Calculations on YZn3P3 (P63/mmc) with r2SCAN yield a magnetic moment of 0.0 μB per atom. Calculations on the (001) surface of Sr₃Ir₈Ge₇Si (P4mm, #99) with r2SCAN yield a surface energy of 0.4 J/m². With r2SCAN, we obtain for HfTa (Cmmm) a magnetic moment of 0.0 μB per atom. Calculations on Cd₁₅PdTe₁₅ (Pmn2₁, #31) with HSE06 yield a calculated band gap with spin-orbit coupling of 0.82 eV. Calculations on the (110) surface of VReFeSi (F4̄3m, #216) (spin-unpolarized) with r2SCAN yield a surface energy of 3.0 J/m². With r2SCAN, we obtain for PrHSe (P6₃/mmc, #194) a formation energy of -1.7 eV per atom. With r²SCAN+rVV10, we obtain for La2PbBi (R-3m) a shear modulus of 14 GPa and a Young's modulus of 37 GPa. Calculations on Co7Al22O40 (C2) with r2SCAN (remark: the magnetic order is undecided) yield a magnetic moment of 0.0 μB per atom.